Simulation summary

compound & space group & case & functional & remark & result & lab value \\
\hline
Zr$_2$Pt$_2$GaAs & I-42d & - & hybrid DFT (HSE06) & - & calculated smallest valence-to-conduction band gap at the same k-point 1.491 eV & - \\
CsRbK$_2$OI$_2$ & I4mm & - & PBEsol0 & - & calculated smallest valence-to-conduction band gap at the same k-point 3.156 eV & - \\
MgCd2O3 & P3m1 & - & MS-B86bl & - & calculated smallest valence-to-conduction band gap at the same k-point 0.490 eV & - \\
Bi$_5$SbWO$_{12}$ & P1 & under biaxial strain of +4.5% in the (010) plane, other dimensions fixed & hybrid DFT (HSE06) & - & calculated smallest valence-to-conduction band gap at the same k-point 3.573 eV & - \\
CsKSe & P4$_2$/mmc & - & r²SCAN+rVV10 & - & calculated smallest valence-to-conduction band gap at the same k-point 2.006 eV & - \\
InGa$_3$Al$_2$Sb$_6$ & Pmm2 & - & TASK & - & calculated smallest valence-to-conduction band gap at the same k-point 0.951 eV & - \\
ZrTiSnS$_6$ & P3m1 & - & HSE06+D3(BJ) & - & calculated smallest valence-to-conduction band gap at the same k-point 1.227 eV & - \\
Ga$_5$AlP$_4$Bi$_2$ & Pmm2 & lattice fixed to that of Ga$_5$AlP$_4$Sb$_2$ & DFT (r2SCAN) & doubtful: the gap is so narrow that the bands may be crossed or inverted & calculated smallest valence-to-conduction band gap at the same k-point 0.169 eV & - \\
TlHHfF$_6$ & P1 & - & hybrid DFT (HSE06) & - & calculated smallest valence-to-conduction band gap at the same k-point 6.916 eV & - \\
CaSnAs$_2$O$_8$ & C2/m & lattice fixed to that of CaSnP$_2$O$_8$ & DFT-PBEsol & - & calculated smallest valence-to-conduction band gap at the same k-point 2.758 eV & - \\
Ce$_2$N$_2$Te & P-3m1 & - & hybrid DFT (HSE06) & - & calculated smallest valence-to-conduction band gap at the same k-point 1.075 eV & - \\
GeSi$_5$ & P3m1 & under biaxial strain of -2.25% in the (0001) plane, other dimensions fixed & SCAN+rVV10 & - & calculated smallest valence-to-conduction band gap at the same k-point 1.905 eV & - \\
MgTe & P4$_2$/mnm & pressure: 1 GPa & evGW@r²SCAN & - & calculated smallest valence-to-conduction band gap at the same k-point 4.506 eV & MgTe (zincblende, F-43m) at ambient pressure: band gap = 3.4 eV (direct, low temperature) \\
In$_2$GaAl$_2$N$_5$ & I-4m2 & - & GW (G0W0@HSE06) & - & calculated smallest valence-to-conduction band gap at the same k-point 2.358 eV & - \\
K$_2$MgH$_3$F & Immm & - & DD-PBE0 & - & calculated smallest valence-to-conduction band gap at the same k-point 6.744 eV & - \\
GaScAg₂Se₄ & #82 & - & hybrid DFT (HSE06) & - & calculated smallest valence-to-conduction band gap at the same k-point 2.498 eV & - \\
Mg3ZnO4 & P3m1 & +2% uniaxial strain along [0001] & WC & - & calculated smallest valence-to-conduction band gap at the same k-point 2.012 eV & - \\
Pb2Cd2SSe3 & R3m & - & DFT (r2SCAN) & - & calculated smallest valence-to-conduction band gap at the same k-point 1.055 eV & - \\
C$_2$Cl$_4$S$_2$ & P2$_1$/c & pressure: 3 GPa & GW (G0W0@HSE06) & - & calculated smallest valence-to-conduction band gap at the same k-point 5.362 eV & - \\
Cd2OS & Pnma & - & PBE0-1/3 & - & calculated smallest valence-to-conduction band gap at the same k-point 2.377 eV & - \\
Cd$_2$Zn$_3$S$_2$Te$_3$ & R3m & - & DFT-PBEsol & doubtful: the gap is so narrow that the bands may be crossed or inverted & calculated smallest valence-to-conduction band gap at the same k-point 0.043 eV & - \\
In2BAs2Sb & Imm2 & - & DFT-PBEsol & doubtful: the gap is so narrow that the bands may be crossed or inverted & calculated smallest valence-to-conduction band gap at the same k-point 0.036 eV & - \\
Sn$_3$Si$_2$Ge & Imm2 & (001) in-plane biaxial strain of -1% & DFT-PBEsol & - & calculated smallest valence-to-conduction band gap at the same k-point 0.264 eV & - \\
RbAu$_2$PS$_4$ & I222 & lattice fixed to that of RbAu$_2$PSe$_4$ & hybrid DFT (HSE06) & - & calculated smallest valence-to-conduction band gap at the same k-point 3.213 eV & - \\
Rb$_2$YBiTe$_4$ & P2/m & - & B3PW91 & - & calculated smallest valence-to-conduction band gap at the same k-point 2.604 eV & - \\
ZnCd4SSe4 & Imm2 & +4.5% shear strain between [100] and [010] & DFT (r2SCAN) & - & calculated smallest valence-to-conduction band gap at the same k-point 1.115 eV & - \\
HfTi$_2$SiC$_4$ & P3m1 & (0001) in-plane biaxial strain of -0.8% & TM & - & calculated smallest valence-to-conduction band gap at the same k-point 0.905 eV & - \\
La$_2$Zr$_2$O$_5$S$_2$ & I4/mmm & pressure: 6 GPa & hybrid DFT (HSE06) & - & calculated smallest valence-to-conduction band gap at the same k-point 3.145 eV & - \\
ordered In$_{0.6}$Ga$_{0.4}$N & Imm2 & - & DFT (r2SCAN) & - & calculated smallest valence-to-conduction band gap at the same k-point 0.454 eV & - \\
ordered Ba$_{0.25}$Sr$_{0.75}$O & Pm-3m & (001) in-plane biaxial strain of +1% & hybrid DFT (HSE06) & - & calculated smallest valence-to-conduction band gap at the same k-point 3.835 eV; strain energy 1.920 meV atom⁻¹; avg. in-plane stress (+ = tension) 1.645 GPa & - \\
Cd2Zn4S3Se3 & P3m1 & +0.5% biaxial strain in the (10-10) plane & hybrid DFT (HSE06) & - & calculated smallest valence-to-conduction band gap at the same k-point 1.671 eV; strain energy 0.392 meV atom⁻¹; avg. in-plane stress (+ = tension) 0.536 GPa & - \\
wurtzite CdSe & P6$_3$mc & +2% [1-100] uniaxial strain, lateral dimensions fixed & DFT (r2SCAN) & - & calculated smallest valence-to-conduction band gap at the same k-point 1.021 eV & unstrained CdSe (P63mc): band gap = 1.7 eV (bulk) \\